Simulation summary

1. Ru (0001), bare, reaction Hf(NEtMe)4 → C12H31HfN4* + H* (by C-H scission; Hf(NEtMe)4 = tetrakis(ethylmethylamido)hafnium), in-plane cell area 1.01 nm²: r2SCAN+rVV10 (remark: crowded by its periodic images) Bader charge on the reacting Ru atom in the transition state 0.04 e, Bader charge on the reacting C atom in the transition state 0.24 e, Bader charge on the reacting H atom in the transition state -0.05 e